DFT results

HSE06 hybrid DFT gives Na2ZrSeS2 (space group C2/m) a calculated least direct gap of 2.77 eV and a calculated band gap with spin-orbit coupling of 2.47 eV. r²SCAN+rVV10 predicts that C6H4Br2O (space group P21/c) has a calculated least direct gap of 3.97 eV. HSE06 hybrid DFT predicts that KMn(SO4)2 (space group C2/m) has a calculated least direct gap of 3.04 eV. r²SCAN+rVV10 gives InSbSe (space group Cm) a calculated least direct gap of 1.02 eV and a calculated band gap with spin-orbit coupling of 0.76 eV.